Mg2 Se4 Si1 [#121] by r²SCAN+rVV10 => nearest-neighbour Si–Se distance 2.28 Å, nearest-neighbour Mg–Se distance 2.57 Å
ordered Mg0.5Zn0.5S [#26] by r2SCAN meta-GGA => density-of-states mass of conduction electrons 0.25 mₑ, effective density of states for electrons at T = 300 K 3.1e+18 cm⁻³, splitting between the lowest and second-lowest conduction bands 0.82 eV, hole effective mass mp* 1.7 mₑ, density of states effective mass of holes 3.1 mₑ, Nv at 300 K 1.4e+20 cm⁻³
Ag1 Ba2 F8 [#71] by r²SCAN shifted to the HSE06 gap => a-axis refractive index at 589 nm 1.58, refractive index along the b axis at 589 nm 1.99, refractive index nc at 589 nm 1.91
CrPO2 [P2/c] by r²SCAN+U => atomic volume 11 Å³ per atom